Simulation summary

acetic acid adsorbed on α-cristobalite SiO2(101) with 2.4 OSiMe3 and 2.4 OH per nm², coverage 0.61 per nm², reacted: C3H7O2 (with CH3 from the surface, on Si) by HSE06-D3//r²SCAN+rVV10 (remark: not checked against measurements; one of several forms of this termination; other products may be lower) => reactive adsorption energy from the gas (negative if exothermic) -1.13 eV
hexafluorobutadiene adsorbed on Si(100)-(2×1), with one OH and one H on each dimer, and every OH on the same side of the row, coverage 0.85 per nm², reacted: split into C4F5 (on Si) and F (on Si), 1 C-F bond opened by rev-vdW-DF2//r²SCAN+rVV10 (remark: not checked against measurements; other products may be lower) => reactive adsorption energy from the gas (negative if exothermic) -2.60 eV
Al(NMe2)3 adsorbed on hydroxylated anatase TiO2(001), with 4.7 terminal OH per nm², coverage 0.78 per nm², reacted: AlC6H20N3 (with H2 from the surface, on O) by r²SCAN+rVV10 (remark: not checked against measurements; the real surface's reconstruction is left out; counts from the monomer, though the vapour can be largely dimers; other products may be lower) => reactive adsorption energy from the gas (negative if exothermic) -3.53 eV
ethyl thiol on an unpassivated titanium (0001) surface, coverage 0.84 per nm², reacted: split into C2H5S (on Ti) and H (on Ti), 1 S-H bond opened by vdW-DF2 (remark: the same calculation in r2SCAN+rVV10 missed its lab check; other products may be lower) => reactive adsorption energy from the gas (negative if exothermic) -3.54 eV